* R-phase bismuth ferrite, under biaxial strain of -3% in the (0001) plane: PBEsol+DMFT largest screened d-shell local moment in the paramagnetic phase 4.662 μ_B, largest instantaneous d-shell magnetic moment 4.692 μ_B